Simulation summary

Calculations on manganese selenide (P6₃/mmc) (-0.5% axial strain in the [0001] direction) with r2SCAN yield a calculated band gap of 1.11 eV. In the lab, unstrained MnSe (NaCl type, Fm-3m) shows a band gap of 2.5 eV.
Calculations on rock-salt hafnium carbide (Fm3̄m) (+1% axial strain in the [001] direction) with AM05 yield an electronic DOS in a window of about ±0.2 eV centered on the Fermi energy of 0.144 states/eV per atom, a total energy per atom referenced to zero strain of 1.890 meV per atom and a uniaxial normal stress (compression negative) of 4.861 GPa.
Calculations on intermetallic CoNiAl₂ (P3m1) with EAM (force field) (remark: doubtful: it relaxed to a cell whose proportions differ from the given one's by over 8%) yield a K0 of 78 GPa.
Calculations on C2 Hf3 Mo3 N4 (P3m1) (under biaxial strain of +1.5% in the (112̄0) plane) with LDA yield an electronic DOS in a window of about ±0.4 eV centered on the Fermi energy of 0.409 states/eV per atom, a total energy per atom referenced to zero strain of 9.887 meV per atom and a mean in-plane stress σ∥ (positive = tensile) of 9.763 GPa.
Calculations on S3 Se1 Sn2 (Cm) (Cm ordering, 42% unlike pairs) with HSE06@PBE yield a calculated band gap of 1.47 eV.
Calculations on BaCaSn₂O₆ (barium calcium tin oxide) (P4mm) with rigid-ion Morse (force field) yield a volume per atom of 13.5 Å³ per atom.
With optB86b-vdW, we obtain for rock-salt silicon carbide a calculated band gap of 0.00 eV. In the lab, SiC (4H) shows a band gap of 3.2 eV (approximate value).
Calculations on Al2 P1 Sb1 (P4̄m2) with PBE+D3 (remark: without LO-TO splitting) yield an ω_max(Γ) of 381 cm⁻¹.
With r2SCAN, we obtain for scandium aluminate (C2/c) (under 8 GPa) a largest Al–ligand distance in the first coordination shell of 1.864 Å and a (V − V0)/V0 of -3.483 %.
Calculations on SrPbTi2O6 (I-42m) with PET-OMAD-S (machine-learned potential) yield a volume per atom of 11.9 Å³ per atom.
With PBE, we obtain for cubic SrTiO3 (Pm-3m) (at 8 GPa) (remark: doubtful) a lowest zone-center optical phonon frequency (negative if imaginary) of 56.15 cm⁻¹.
With PET-OMAD-S (machine-learned potential), we obtain for B1 N2 Sc1 (R3m) a volume per atom of 9.8 Å³ per atom.
With r2SCAN, we obtain for Mg2CdSnO4 (P4mm) a calculated band gap of 0.69 eV.
Calculations on L12 PdCu₃ (under biaxial strain of -2% in the (001) plane) with PBEsol yield an electronic DOS in a window of about ±0.2 eV centered on the Fermi energy of 0.364 states/eV per atom, a total energy per atom referenced to zero strain of 5.991 meV per atom and a mean in-plane stress σ∥ (positive = tensile) of -4.054 GPa.
With PBE, we obtain for GaY₃N₄ (gallium yttrium nitride) (P4̄3m) a hole effective mass mh* harmonically averaged over directions of 1.499 m_0.
With PET-OMat-S (machine-learned potential), we obtain for HfZr2Al (Fm-3m) a formation energy from the elements of -0.09 eV per atom.
With PBEsol, we obtain for Au₂PbSnO₄ (gold lead tin oxide) (P3̄m1) an electronic DOS in a window of about ±0.2 eV centered on the Fermi energy of 0.362 states/eV per atom.
With PBE, we obtain for C1 N1 Ta1 W1 (Cm) an average distance from the W site to its 6 nearest neighbors of 2.222 Å.
With LDA+U, we obtain for Ag6 Ge1 Mo1 S8 (Pm) a calculated lowest direct band-gap energy E_dir of 0.853 eV.
With PBE+D2, we obtain for RuMoN₂ (ruthenium molybdenum nitride) (P6̄m2) an electronic DOS in a window of about ±0.2 eV centered on the Fermi energy of 0.838 states/eV per atom and an average Fermi velocity of 3.186 10⁵ m/s.
With PBEsol, we obtain for Ag1 Cl6 Rb2 Sb1 (Fm3̄m) (under biaxial strain of -2.4% in the (111) plane) a volume per atom of 28.5 Å³ per atom.
Calculations on intermetallic Cu₂NiSn (Pm) (+0.5% axial strain in the [100] direction) with PBEsol yield a largest Cu–ligand distance in the first coordination shell of 2.872 Å and a mean strain normal to the load axis of -0.175 %.
With revPBE+D3(BJ), we obtain for orthorhombic barium iodide (Pnma) a calculated lowest direct band-gap energy E_dir of 3.434 eV.
With LDA (VWN), we obtain for RuPdGe (ruthenium palladium germanide) (P4/nmm) an electronic DOS in a window of about ±0.2 eV centered on the Fermi energy of 1.296 states/eV per atom.